Computed values

Crystal  Case  Theory  Remark  Chain tilt angle from the surface normal [°]
bare Al(111)  ordered monolayer of the phosphonic acid C10H6F17O3P (R-PO(OH)2 → RPO3* + H2, R = 1H,1H,2H,2H-perfluorodecyl), 2.9 molecules per nm², 1 per cell  rev-vdW-DF2  this kind of calculation missed its lab check; such tilts were far too large  48
bare monoclinic ZrO2(-111)  ordered monolayer of the carboxylic acid C12H22O2 (R-COOH → RCOO* + H*, R = undec-10-enyl, H* on a surface anion), 2.25 molecules per nm², 1 per cell  rev-vdW-DF2  this kind of calculation missed its lab check; such tilts were far too large  69